r²SCAN+rVV10 run on Ru(0001) slab with an adatom, reaction Ru* + 3 CO(g) → Ru(CO)3(g) at the added Ru atom (originally bonded to 3 Ru), 1.57 nm² cell (remark: not checked against measurements) finished: ΔE_overall per atom removed = -1.77 eV
RPBE run on B20 CoSi, Cd_Co (remark: not checked against measurements) finished: defect relaxation volume = 12.8 Å3, rate of change of formation energy with (001) in-plane biaxial tensile strain = -199 meV/%, formation energy change per unit tensile strain under [100] uniaxial stress = -71 meV/%
r²SCAN+rVV10 run on clean Mo(110), C atom (in C4O4W; bonded to O and W, and to 3 Mo of the surface; one of 3 alike) of the adsorbed product of the step W(CO)5* → W(CO)4* + CO* (earlier: W(CO)6 dissociates at its bond to CO), coverage 0.89 per nm² (remark: the product may have lower forms) finished: bonded C–O distance = 1.31 angstrom, bonded C–W distance = 2.34 angstrom, shortest C(adsorbate)–Mo(surface) bond length = 2.09 angstrom, maximum bond length r_max(C–Mo_surf) = 2.33 angstrom, z − z(top heavy atom of the adsorbate-free surface) = 1.5 angstrom
ωB97M-V/C-PCM//B3LYP-D4 with no outer waters and a literature proton hydration energy run on the aqueous equilibrium [NbO(O2)(OH)2(H2O)2]⁻ ⇌ [NbO(O2)(OH)3(H2O)]²⁻ + H⁺, ligand, in any protonation state: peroxide (remark: the same calculation in ωB97M-V/SMD missed its lab check) finished: negative base-10 logarithm of the acid dissociation constant at 25 °C = 15.0
r2SCAN run on Nd-doped zinc-blende AlN (25% of cations replaced), stress-free, one quasi-random Al36Nd12N48 cell (remark: the same calculation in HSE06 missed its lab check; 4f levels left out) finished: theoretical VBM–CBM gap (counting any defect levels) = 2.83 eV
scalar-relativistic MP2 run on homonuclear pair of neutral boron atoms in isolation, lowest electronic state found, head-on collision, by centre-of-mass energy (remark: not checked against measurements) finished: minimum internuclear distance at a collision energy of 1 eV = 1.148 angstrom, minimum internuclear distance at a collision energy of 3 eV = 1.091 angstrom, minimum internuclear distance at a collision energy of 10 eV = 0.957 angstrom, minimum internuclear distance at a collision energy of 30 eV = 0.731 angstrom, minimum internuclear distance at a collision energy of 100 eV = 0.4665 angstrom, minimum internuclear distance at a collision energy of 300 eV = 0.2989 angstrom
r²SCAN-D4//ωB97X-D3(BJ) run on reaction C2F3(g) + e⁻ → CF2C⁺(g) + F(g) + 2e⁻, parent molecule: trifluorovinyl radical (remark: not checked against measurements) finished: 0 K thermochemical threshold energy = 15.50 eV
B2GP-PLYP-D3(BJ)//ωB97X-D3(BJ) run on N2H2 → N2H + H (gas phase), parent molecule: diazene (remark: not checked against measurements) finished: bond dissociation energy (BDE) at 0 K = 2.53 eV
r²SCAN+rVV10 run on Hf(OtBu)4 adsorbed on hydroxylated monoclinic HfO2(-111), with 2.3 terminal OH and 2.3 bridging OH per nm², coverage 0.57 per nm², intact finished: surface distortion energy = 1.58 eV, adsorbate preparation energy = 2.85 eV, interaction energy of the strained adsorbate and surface in the distortion/interaction analysis = -7.57 eV, E_ads,nl (nonlocal dispersion part of the adsorption energy) = -1.56 eV
optB88-vdW//rev-vdW-DF2 run on surface reaction SiCl2I* → SiClI* + Cl* on the Si-terminated MnP-type RhSi(011) surface (axes b < a < c) (remark: the same calculation in rev-vdW-DF2 missed its lab check; the saddle has no imaginary mode on a rigid slab) finished: activation energy from the adsorbed reactant = 0.06 eV
HSE06 + Boltzmann transport with a constant mean free path run on W2NiP3 [C2/m, No. 12], r2SCAN structure, axes b < c < a (remark: the same calculation in r2SCAN missed its lab check) finished: ordinary ⟨R_H⟩ (295 K, B → 0, orientation average) = 4.28 ×10⁻¹⁰ m³/C
r²SCAN+rVV10 run on β-Si3N4(0001) covered with NH2 (6.0 nm⁻²) and NH (6.0 nm⁻²), gain peak (mostly the symmetric C-H stretch of CH3 bonded to N) in the infrared difference spectrum (after less before, reacting groups only, field normal to the surface, 20 cm-1 line width) of the step N-H* + HfCp(NMe2)3 → N-Hf(C5H5)(NMe2)2* + HNMe2, 1.5 nm² cell (remark: such values missed their lab check in r2SCAN+rVV10; the product may have lower forms) finished: wave number (harmonic) = 2924 cm⁻¹
ωB97M-V//ωB97X-D3(BJ) run on gas-phase electron-impact dissociative ionization AsOI2 + e⁻ → I⁺ + AsOI + 2e⁻ (remark: not checked against measurements) finished: 0 K thermochemical threshold energy = 10.64 eV
HISS run on oxygen vacancy near the GeO2/Ge(001) interface, 0.8 Å into the Ge from interface 2, at a site bonded to 2 Ge, Fermi level at the VBM of Ge, against O2 molecules (remark: one site in one model; not checked against measurements) finished: E_form(q = 0) = 3.31 eV
r²SCAN+rVV10 run on polar o-Hf0.5Zr0.5O2 with 3.12% of the cations replaced by Mg and 1.56% of the O sites left vacant as compensation, (111) film at 0% biaxial strain, one quasi-random Zr16Hf15MgO63 cell, lowest unconstrained path found for polarization reversal in 32 formula units (remark: not checked against measurements; its saddle is one of uniform reversal) finished: polarization switching barrier = 45.3 meV per formula unit
HSE06-D3(BJ)//r²SCAN+rVV10 run on Cu2O(100) model of the Cu native oxide, with 5.6 bridging OH sites per nm², bis(cyclopentadienyl)cobalt adsorbed, 1.43 nm² cell (remark: not checked against measurements) finished: non-dissociative adsorption energy (negative if bound) = -0.83 eV